Computed values

Within r²SCAN+D3(BJ), Rb2Na4Ag2SO3 [Pm] (remark: doubtful: it includes the strain energy of another functional's geometry) is found to have an energy of mixing from RbNa2AgO2 and RbNa2AgS2 in the Pnnm structure of 19.43 meV/atom.
Within r²SCAN+D3(BJ), Rb2Na4Ag2S3O [Pm] (remark: doubtful: it includes the strain energy of another functional's geometry) is found to have an energy of mixing from RbNa2AgO2 and RbNa2AgS2 in the Pnnm structure of 23.07 meV/atom.